crystal & case & method & remark & result \\
\hline
bare (110) face of NiAl & surface Ni atom (bonded to 6 Al and 4 Ni, and to Ti of the adsorbate; 0.3 Å below the adsorbate-free surface's top heavy atom) beside intact adsorbed Ti(OMe)4, coverage 1.08 × 10¹⁴ cm⁻² & PBEsol ΔSCF on r²SCAN+rVV10 geometries & its lab check passed, but had no case like this & Ni 2p3/2 XPS peak position on a Fermi-referenced binding-energy scale calibrated with one measured line 853.31 eV; binding energy offset of the nickel 2p3/2 photoemission peak from the substrate's own peak 0.43 eV \\
bare Pnma-NiSi(010) (shortest cell edge along b) & surface Ni atom (bonded to 5 Si, and to Cl and Ti of the adsorbate; 0.3 Å above the adsorbate-free surface's top heavy atom) beside reacted TiCl4 (split into Cl3Ti (on Ni and Si) and Cl (on Si)), coverage 0.89 × 10¹⁴ cm⁻² & r²SCAN ΔSCF on r²SCAN+rVV10 geometries & its lab check passed, but had no case like this; the thin slab distorts; the surface is metastable, as it has a lower form; its calibration, in a metal, may not carry over; other products may be lower & Ni 2p3/2 XPS peak position on a Fermi-referenced binding-energy scale calibrated with one measured line 852.77 eV \\